monoclinic ZrO2 [P21/c], C on O's site next to Sc on Zr's site, charge +1, spin 1, on the O site with 3 Zr at a mean 2.09 Å, about C1 symmetry, nucleus: Zr with 6 O at 2.04 to 2.33 Å and 1 C at 2.46 Å, 2.46 Å from the atom with the most spin by hybrid DFT (HSE06) (remark: the isotropic part is numerically unsure by about 3 MHz; the isotropic part lacks core polarization) → isotropic ⁹¹Zr hyperfine coupling a -29.0 MHz